Computed values

Q: What does r2SCAN+U+rVV10 shifted to the HSE06 gap give for Tl2Mn(SO4)2·6H2O (P2_1/c)?
A: The refractive index at long wavelengths is 1.65, the electronic permittivity is 2.71, the refractive index at 589 nm is 1.67, the birefringence at long wavelengths is 0.012, the birefringence at 589 nm is 0.012 and the Abbe number is 49.
As measured, it has a refractive index of 1.5954 (single crystal, at 670.8 nm, middle principal value) and a size of the birefringence of 0.0223 (monoclinic Tutton's salt, single crystal, at 589 nm).

Q: What does r2SCAN+U give for Mn2O(BO3) (P21/c)?
A: The electron density of states mass is 13 m_e, the effective density of conduction states at 300 K is 1.1e+21 per cm³, the distance to the next conduction band of its spin is 0.00 eV, the hole mass is 7.6 m_e, the hole density of states mass is 10 m_e and the effective density of valence states at 300 K is 7.9e+20 per cm³.

Q: What does r2SCAN give for V4Pt2CN (P-3m1)?
A: The states at the Fermi level per eV per atom of its element (V 3d) is 0.86, the states at the Fermi level per eV per atom of its element (Pt 5d) is 0.53, the states at the Fermi level per eV per atom of its element (C 2p) is 0.045 and the states at the Fermi level per eV per atom of its element (N 2p) is 0.075.

Task: estimate the r2SCAN result for Rh5ZnAl4 (P4/mmm).
Answer: unscreened plasma energy of free electrons 4.47 eV, least unscreened plasma energy over polarisations 4.24 eV, lowest plasmon 19.85 eV, sunlight absorbed by an opaque piece 46 %, daylight through a 10 nm film 28 % and width of hyperbolic range 0.00 eV

Task: estimate the r2SCAN result for RbCuMnSe2 (I-4m2).
Answer: field gradient Vzz (Rb) -1.81 ×10²¹ V/m², field gradient's asymmetry (Rb) 0.01, quadrupole coupling size (Rb) 5.84 MHz, highest NQR line (Rb) 2.92 MHz, field gradient Vzz (Cu) -0.30 ×10²¹ V/m² and field gradient's asymmetry (Cu) 0.01

Q: What does r2SCAN give for La2NiCu3As4 (P-4m2)?
A: The mean Bader charge (La) is 1.59 e, the mean Bader charge (Ni) is -0.14 e, the mean Bader charge (Cu) is 0.03 e and the mean Bader charge (As) is -0.78 e.

Q: What does r2SCAN give for NbNi9Sn2 (P4/mmm)?
A: The electrons per atom (filled shells, Sn 5p) is 3.0 and the band centre from the Fermi level (filled shells, Sn 5p) is -4.79 eV.

Q: What does r2SCAN give for NbIr4Al5 (P4/mmm)?
A: The interband ε2 (0.5 eV) is 49, the interband ε2 (0.75 eV) is 31, the interband ε2 (1 eV) is 26, the interband ε2 (1.25 eV) is 29, the interband ε2 (1.5 eV) is 26 and the interband ε2 (2 eV) is 17.

Q: What does r2SCAN+rVV10 shifted to the HSE06 gap give for RbTl2SmBr6 (R3)?
A: The refractive index at 589 nm (across c) is 1.95 and the refractive index at 589 nm (along c) is 1.91.

Task: estimate the HSE06 result for SrCo2Si2 (Fddd).
Answer: sizes of the largest moments within atomic spheres (Co) 1.06 μB

Task: estimate the r2SCAN result for BaFe2Se4 (I4/m).
Answer: shear modulus 13.4 GPa, Young's modulus 34.5 GPa, Poisson ratio 0.29, density 5.14 g/cm³, hydrostatic bulk modulus 27.2 GPa and universal anisotropy index 2.5

Task: estimate the r2SCAN result for TaAlB4 (Immm) (remark: metallic, and in good metals electrons carry most of the heat).
Answer: bulk over shear modulus 1.37, longitudinal sound speed 7.93 km/s, transverse sound speed 4.82 km/s, mean sound speed 5.33 km/s, Debye temperature 767 K and minimum lattice thermal conductivity 2.3 W/(m K)

Q: What does r2SCAN give for Ba3Si5 (Cmcm)?
A: The states at the Fermi level is 0.44 per eV per atom.

Task: estimate the r2SCAN result for CaO2 (C2/c).
Answer: bulk over shear modulus 1.85, longitudinal sound speed 7.38 km/s, transverse sound speed 4.14 km/s, mean sound speed 4.61 km/s, Debye temperature 594 K and minimum lattice thermal conductivity 1.6 W/(m K)

Q: What does r2SCAN give for Li6TlIrO6 (R-3m)?
A: The shear modulus is 54.2 GPa, the Young's modulus is 138 GPa, the Poisson ratio is 0.28, the density is 6.36 g/cm³, the hydrostatic bulk modulus is 103 GPa and the universal anisotropy index is 0.32.

Task: estimate the r2SCAN+U result for Fe3VSb2(PO4)6 (P1).
Answer: field gradient Vzz (V) -6.96 ×10²¹ V/m², field gradient's asymmetry (V) 0.96, quadrupole coupling size (V) 8.75 MHz and highest NQR line (V) 1.69 MHz

Task: estimate the r2SCAN result for Na(H3PO4)(H2PO4) (P21/c).
Answer: r2SCAN gap without the coupling 6.41 eV

Q: What does r2SCAN give for Cu2CoSn3S8 (R-3m)?
A: The density is 4.88 g/cm³.

Task: estimate the r2SCAN result for RbLi4NbO5 (P-1).
Answer: energy of formation -2.41 eV/atom

Task: estimate the r2SCAN result for BaZnAs2O7 (P21/c).
Answer: elastic constant (C11) 88.6 GPa, elastic constant (C12) 48.7 GPa, elastic constant (C13) 38.8 GPa, elastic constant (C22) 104 GPa, elastic constant (C23) 43.0 GPa and elastic constant (C33) 81.0 GPa

Task: estimate the r2SCAN+rVV10 shifted to the HSE06 gap result for C4H3AgN2O (P2_1/c).
Answer: refractive index at 589 nm (nearly perpendicular to the bc plane) 1.78, refractive index at 589 nm (along b) 2.00 and refractive index at 589 nm (at 8° from c) 2.22

Q: What does r2SCAN+rVV10 give for LiTl2AcCl6 (P2_1/c)?
A: The mean Bader basin volume (Li) is 3.8 Å³, the mean Bader basin volume (Tl) is 31.4 Å³, the mean Bader basin volume (Ac) is 23.9 Å³ and the mean Bader basin volume (Cl) is 32.7 Å³.

Q: What does r2SCAN+U+rVV10 give for Fe2CrCl8 (Cm)?
A: The effective density of valence states at 300 K is 6.1e+20 per cm³, the distance to the next valence band of its spin is 0.84 eV and the distance to the valence top of the other spin is 0.63 eV.

Task: estimate the r2SCAN+rVV10 result for Ag2ZnAlSe4 (I-4).
Answer: permittivity at 633 nm (ε1) 3.7 and permittivity at 633 nm (ε2) 0.89